## clean (010) facet of β-Ga2O3, ligand transfer O* + NbF5 → O-NbF4* + F*, which hands F to a top Ga atom (originally bonded to 3 O), lateral cell area of 1.37 nm²
r2SCAN+rVV10 results
remark: the saddle may be that of another motion; the surface is metastable, as it has a lower form
q_Bader(Ga, reacting atom) at the TS: 2.00 e
q_Bader(O, reacting atom) at the TS: -1.24 e
q_Bader(Nb, reacting atom) at the TS: 3.01 e
q_Bader(F, reacting atom) at the TS: -0.74 e

## CoMoB [Pnma], r2SCAN-relaxed structure, b < a < c
PBEsol results
Sharvin conductance per unit area through the (111) plane: 0.244 ×10¹⁵ S/m²